Computed values

the reaction Ni(CH2CHCH2)Cp(g) + 5 AlH3(N(CH3)3)(g) → NiAl3(s) + AlH2(CH2CHCH2)(g) + AlCp(g) + 5 N(CH3)3(g) + 13/2 H2(g); ωB97M-V with measured sublimation enthalpies and rev-vdW-DF2's formation energy of the solid (remark: this method missed its lab check); enthalpy of reaction at 298 K -0.65 eV
reaction Ni(tmeda)Cl2(g) + 1/3 (CH3)2NNH2(g) → Ni(s) + tmeda(g) + 2/3 HCN(g) + 2 HCl(g), tmeda: tetramethylethylenediamine; ωB97M-V with measured sublimation enthalpies (remark: this method missed its lab check); enthalpy of reaction at 298 K 1.89 eV
MoO₂Cl₂(g) + 5/2 SiH₄(g) → MoSi₂(s) + 1/2 SiCl₄(g) + 3 H₂(g) + 2 H₂O(g); CCSD(T) with measured sublimation enthalpies and rev-vdW-DF2's formation energy of the solid; enthalpy of reaction at 298 K -4.26 eV
reaction 5 TiI4(g) + 29/3 SiH3CH3(g) → Ti5Si3(s) + 20/3 SiI3CH3(g) + 13 H2(g) + 3 CH4(g); ωB97M-V with measured sublimation enthalpies and rev-vdW-DF2's formation energy of the solid (remark: this method missed its lab check); enthalpy of reaction at 298 K -6.00 eV
the reaction Nb(CH3O)5(g) + 2 SiH2I2(g) → NbSi2(s) + 5 HCHO(g) + 5/2 H2(g) + 4 HI(g); ωB97M(2) with measured sublimation enthalpies and rev-vdW-DF2's formation energy of the solid (remark: the same calculation in ωB97M-V missed its lab check); enthalpy of reaction at 298 K 8.39 eV